We ran ωB97M-V/SMD//B3LYP-D4 with no outer waters on aqueous [RuO4] (tetrahedral, singlet) and found that its Wiberg bond order from Ru to oxo is 1.34.